First-principles data

crystal & space group & system & functional & surface energy σ [J/m2] \\
\hline
alpha-ZrSi(110) slab & Pnma, no. 62 & 5.0 Å thick layer & SevenNet-l3i5 (machine-learned potential) & 1.9 \\